Formula, Symmetry, Case, Method, Remark, Result
a-La20Al20O60 (at.%), -, "Cl interstitial, mean across sites", HSE06 hybrid DFT, this method missed its lab check; a learned potential made the glass, "vertical charge transition level above the VBM, charge 0 to -1 3.00 eV; vertical trap depth below the conduction band edge for q = 0 → -1 2.27 eV"
orthorhombic MnFe4, "Fmmm, #69", -, r2SCAN with spin–orbit coupling, -, magnetocrystalline anisotropy energy per unit volume 0.11 MJ/m³; magnetocrystalline anisotropy (MCA) 0.0085 meV per magnetic atom